DFT results

reaction Ru(acac)2(CO)2* → Ru(acac)2(CO)* + CO* on Ru(10-11), acac: acetylacetonate / RPBE//rev-vdW-DF2 (remark: this method puts whole depositions too far uphill) / reaction energy at infinite separation of the adsorbed species -1.01 eV
splitting of surface-bound CoH(PF3)4 into surface-bound Co(PF3)4 and H on the Co/Si-terminated (100) face of CoSi already carrying 14.1 adsorbed silicon atoms per square nanometer, surface cell area 1.56 nm² / RPBE//rev-vdW-DF2 (remark: the surface itself rearranges; the clean surface's value is doubtful) / ΔΔE_TS (covered − clean, each vs. gas phase) -0.13 eV
Al_Hf substitution in the TiN(001)/amorphous HfO2/TiN(001) sandwich, site with 1 N and 5 O bonds, a-HfO2, 3.2 Å from the electrode's outermost atomic layer at interface 1, 8.6×10¹³ cm⁻² / PBEsol (remark: one site in one model; the defect moves or rebonds away from this site; includes a wider rearrangement of the stack; only its sign was checked against measurements) / electron Schottky barrier shift (positive if the effective work function rises) 0.20 eV
one S atom on free-standing monolayer 1H-WS2 with two S vacancies, one in each face and as close as they can be / HSE06-D3(BJ) on r2SCAN+rVV10 geometries (remark: r2SCAN+rVV10 missed the one such barrier measured; bonds of the sheet break open; only between two bound sites, not for getting free; assumes that the spin changes freely; leaving the opening costs more; changing places with one of the sheet's atoms may be far easier; partly strain, at r2SCAN+rVV10's lattice constant) / activation energy for crossing the sheet from the site where it lands 3.16 eV